Formula	Space group	System	Method	Remark	Lowest energy change on exchanging the positions of two dissimilar atoms [eV]
PdRh2Se4	C2/m	elements: metals	r²SCAN	-	0.16
PdGe2	Pnnm	-	r²SCAN	-	1.65
CaCo2As2	I4/mmm	-	r²SCAN+rVV10	-	3.17
Ca2ZnAs2	Ibam	elements: metals	r²SCAN	another defect is cheaper	2.55
Ag2CuTaTe4	P-42m	-	r²SCAN	-	0.16
clinopyroxene MgGeO3	C2/c	-	r²SCAN	-	2.24
AgMgInSe3	P-4	elements: metals	r²SCAN+rVV10	-	0.27
MnGa4	Im-3m	-	r²SCAN	-	3.84
magnesium aluminium oxide spinel	Fd-3m	-	r²SCAN	-	0.47
half-Heusler ZrCoSb	F-43m	elements: metals	r²SCAN	another defect is cheaper	5.72
ZnIn2SnP4	I-42m	-	r²SCAN+rVV10	-	0.17
GaAs (gallium monoarsenide)	-	-	r²SCAN	-	2.64
Ca3RhSn3	C2/m	-	r²SCAN	-	1.61
MoMn2B4	Immm	-	r²SCAN	-	0.75
Dy2InTe	Cmcm	-	r²SCAN	-	0.99
AgZn2InS4	I-4	elements: metals	r²SCAN	-	0.28